Simulation summary

formula & case & functional & remark & electronic energy of the fourth intermediate (an adduct) with respect to the isolated reactants [kJ/mol] & electronic energy change from the isolated reactants to the fourth TS (cleavage of the silicon–nitrogen bond) [kJ/mol] & ΔE$_{el}$(separated reactants → product complex) [kJ/mol] \\
\hline
hydrolytic Si–N scission by the acid H$_{3}$O⁺(aq) in a Si(NH$_{2}$)$_{3}$-NH$_{2}$ cluster representing silicon nitride & 4 extra explicit H2O, [etchant] = 1 M, associative pathway & ωB97M-V/SMD//B3LYP-D4 & this method missed its lab check & -177.1 & -114.9 & -214.2 \\